Task: estimate the GGA-PBEsol result for SnSi2O6 (C2).
Answer: lattice parameter a 9.188 Å, cell length b 4.853 Å, c-axis length 5.676 Å, ρ 3.554 g cm⁻³, mean NN distance 1.659 Å and angle β between the conventional lattice vectors a and c 90.77 degrees

Q: What does AM05 give for MnPtAgGe (manganese platinum silver germanide) (F-43m)?
A: The average volume per atom is 15 Å3/atom.